single Ni adatom on a MoTe2 monolayer; r2SCAN+rVV10; shortest interatomic distance to Te at the top of the lowest hopping barrier: 2.29 angstrom; adatom height at the transition state of the easiest hop, relative to the clean surface's outermost atom: 1.08 angstrom; Bader charge at the saddle point for the most favorable hop: 0.05 e; adatom spin moment magnitude (Hirshfeld) at the lowest-barrier hopping saddle point: 0.00 μ_B